Computed values

TaN (tantalum nitride) [P$\bar{6}$m2, no. 187], freestanding (0001) thin film (t = 0.72 nm), 5 atomic layers, Ta-terminated on both sides, ordered Cl adlayer of 6.7 atoms/nm² on the top surface, T = 300 K, transport along [1$\bar{1}$00] by PBEsol on rescaled r2SCAN geometries (remark: not checked against measurements; a slightly lower magnetic state may exist; the adsorbed atoms are so close that they probably repel and overlap) -> ballistic conductance per unit width for a Fermi level shift of -0.2 eV 6.39 G₀/nm, ballistic conductance per unit width for a Fermi level shift of -0.1 eV 5.61 G₀/nm, ballistic conductance per unit width for a Fermi level shift of +0.1 eV 3.51 G₀/nm, ballistic conductance per unit width for a Fermi level shift of +0.2 eV 2.77 G₀/nm
Si(001)-(2×1), bare except at the reaction site, reaction CH3* → CH2* + H* (decomposition of an adsorbed fragment; the group's H moves to a surface Si atom that is two bonds from its site, and its C atom bonds to a surface Si atom that is bonded to its site) at the two atoms of one dimer (Si-CH3 and Si-H), 2.36 nm² surface cell by rev-vdW-DF2//r2SCAN+rVV10 (remark: not checked against measurements; a bare dimer is flat rather than buckled in some state; a state with two lone dangling bonds may have a lower, spin-polarized form) -> energy of the products relative to the reactants 0.56 eV
180°-twisted PtSe$_{2}$ bilayer with AbC AcB stacking, planes listed from the bottom, A/B/C for anions, vertical displacement field given as D/ε0, positive values point upward, coordinates frozen, lower vacuum potential subtracted from upper, not counting the external field's own drop by rev-vdW-DF2 (remark: not checked against measurements) -> potential step at an applied field of -2 V/nm -1948.4 mV, potential step at an applied field of -1 V/nm -931.6 mV, potential step at an applied field of -0.4 V/nm -321.7 mV, potential step at an applied field of 0 V/nm 84.8 mV, potential step at an applied field of 0.4 V/nm 491.2 mV, potential step at an applied field of 1 V/nm 1101.0 mV
WF$_{6}$/β-Si$_{3}$N$_{4}$(0001) with 6.0 NH$_{2}$ and 6.0 NH per nm², 0.67 intact molecules per nm² by RPA+rSE@PBEsol//r2SCAN+rVV10 (remark: not checked against measurements) -> energy of adsorption, negative when adsorption is favorable -0.82 eV
amorphous InGaZnO$_{4}$ cooled from the melt at 270 K/ps, Zn atom (bonded to 3 O and 1 H; to 4 O without the defect; 1.78 Å from the defect) at an O vacancy holding two H (charge 0; as two H on metals; the missing O was bonded to 1 In, 1 Ga and 2 Zn; nearest metals Ga at 1.8 Å, Zn at 2.0 Å, In at 2.2 Å, Zn at 2.3 Å and In at 3.6 Å) by HSE06 on r2SCAN geometries (remark: such values missed their lab check; a learned potential made the glass) -> ⁶⁷Zn quadrupolar coupling constant C_Q 20.4 MHz
the reaction cyclo[CCCHCHCHCH]* → CCHCHCHCHC* on Ru(10-15) by harmonic transition-state theory on RPBE//rev-vdW-DF2 -> log₁₀ of the forward rate constant k$_{f}$ (s⁻¹) at 200 °C 7.0, log₁₀ of the forward rate constant k$_{f}$ (s⁻¹) at 300 °C 8.2, log₁₀ of the forward rate constant k$_{f}$ (s⁻¹) at 400 °C 9.0, log10 k$_{r}$ (s⁻¹) for the reverse reaction at 300 °C 2.0
thermal ALD of PtSi on Si-terminated PtSi(011) (axes b < a < c) from Pt(CH3)2(CO)2, then Si2H6, doses: 10 Pa for 2 s then 100 Pa for 10 s, with 5 s purges by a mean-field microkinetic model on r2SCAN+rVV10//rev-vdW-DF2 (worse than guessing on published processes) (remark: this model missed its lab check; growth from the precursor alone may be false; the model has no sink for the precursor's carbon, so any that stays limits growth; saturation is unsure, as dense layers rebuild the surface; no growth of PtSi, with solid SiC favoured; that may be false, as this functional puts deposition too far uphill) -> net growth per cycle (GPC) of Pt at 100 °C 0.00 atoms/nm², net growth per cycle (GPC) of Si at 100 °C 0.00 atoms/nm², net growth per cycle (GPC) of Pt at 200 °C 0.00 atoms/nm², net growth per cycle (GPC) of Si at 200 °C 0.00 atoms/nm²
wurtzite AlN:Hf with 6.25% cation-site substitution and 2.08% of cation sites vacant for charge compensation, zero stress, one Al$_{44}$Hf$_{3}$N$_{48}$ special quasirandom structure (SQS) by r2SCAN (remark: not checked against measurements) -> lattice constant a 3.142 Å, c-axis lattice parameter 5.003 Å
gas-phase reaction WO(OtBu)4 → WO(OH)(OtBu)3 + Me2C=CH2 by transition-state theory on ωB97M-V (remark: not checked against measurements) -> base-10 logarithm of the high-pressure limiting rate constant (in s⁻¹) at 200 °C -6.7, base-10 logarithm of the high-pressure limiting rate constant (in s⁻¹) at 300 °C -3.0, base-10 logarithm of the high-pressure limiting rate constant (in s⁻¹) at 400 °C -0.4
α-cristobalite SiO$_{2}$(101) with 4.9 Q3 silanols (single Si-OH) per nm², reaction O-HfCl3* + iPrOH → O-HfCl2(OiPr)* + HCl (co-reactant's ligand exchange; following O-H* + HfCl4 → O-HfCl3* + HCl; the grafted Hf is bonded to one O and one OH of the surface), 1.63 nm² surface cell by transition-state theory on rev-vdW-DF2//r2SCAN+rVV10 (remark: r2SCAN+rVV10 missed its lab check on barriers; the products lie above the transition state) -> log10 of the reaction rate per free site in s⁻¹ from the gas at 1 Torr and 200 °C 2.8, log10 of the reaction rate per free site in s⁻¹ from the gas at 1 Torr and 300 °C 2.4, log10 of the reaction rate per free site in s⁻¹ from the gas at 1 Torr and 400 °C 2.1, log10[k(100 °C)/s⁻¹], starting from the adsorbed state 2.5, log10[k(200 °C)/s⁻¹], starting from the adsorbed state 4.7, log10[k(300 °C)/s⁻¹], starting from the adsorbed state 6.2
gaseous SnH2(py), name: dihydrido(pyridine)tin by ωB97M-V//ωB97X-D3(BJ) -> ΔE$_{relax}$ (cation, neutral geometry → cation geometry) -0.59 eV, anion relaxation energy (E$_{relaxed}$ − E$_{neutral}$ geometry) -0.27 eV
Sr-doped antipolar orthorhombic Pbca ZrO$_{2}$ with 3.12% Sr on the cation sites and 1.56% charge-compensating O vacancies on the O sites, on a (111) polar-phase template at -1% epitaxial strain, in its own energetically favored orientation, one Zr$_{31}$SrO$_{63}$ quasirandom configuration by LDA (remark: not checked against measurements) -> smallest pseudocubic lattice constant 4.986 Å, intermediate axis length of the pseudocubic unit cell 5.041 Å, longest pseudocubic axis 5.202 Å
CH$_{2}$CCHCC_ad → CHCCHCC_ad + H_ad on the (010) facet of ScSi terminated by both Sc and Si (axis lengths c < a < b) by RPBE//rev-vdW-DF2 -> forward activation barrier from the adsorbed reactant 1.02 eV
amorphous Ta3N5, reaction Ta-N + H2O → Ta-OH + H-N of one molecule with one Ta-N bond, at one 2.09 Å bond picked as typical, with the attacked Ta bonded to 5 N, and the leaving N to 4 Ta at angles of 97°, 99° and 148° to the bond by r2SCAN+rVV10 (remark: this method missed its lab check on reaction energies; a learned potential made the glass; other bonds change too; the search is unsure in glasses with a metal; the attacked bond doesn't fully break) -> reaction free energy ΔG (T = 25 °C, p = 1 bar for each gas) 0.57 eV, reaction free energy ΔG (T = 400 °C, p = 1 bar for each gas) 1.21 eV, reaction free energy ΔG (T = 900 °C, p = 1 bar for each gas) 2.02 eV
AlN(10$\bar{1}$0) with each surface Al terminated by one F and each surface N by one H, etch step *AlF + HF(g) → *AlF-F + H (on 1 N) (HF splitting its H-F bond), 0.93 nm² surface cell by RPBE//r2SCAN+rVV10 (remark: not checked against measurements; a higher saddle may lie on the way; the saddle covers only a later part of the step; the saddle covers only part of the step) -> reverse activation energy 1.11 eV
hydroxylated monoclinic HfO$_{2}$($\bar{1}$11) surface (2.3 terminal OH/nm², 2.3 bridging OH/nm²), surface O atom (bonded to H and 2 Hf; 0.3 Å below the adsorbate-free surface's top heavy atom) beside intact adsorbed aniline, areal coverage of 0.76 per square nanometer by r2SCAN ΔSCF on r2SCAN+rVV10 geometries (remark: its lab check passed, but had no case like this) -> binding energy E$_{b}$ of the oxygen 1s level with respect to the vacuum level of the surface without adsorbates (calibrated to one measured line) 536.37 eV, O 1s CLS relative to the substrate component 1.16 eV, initial-state contribution to the O 1s core-level shift relative to the substrate peak 0.25 eV, core-hole screening contribution to the O 1s BE shift relative to the substrate signal 0.91 eV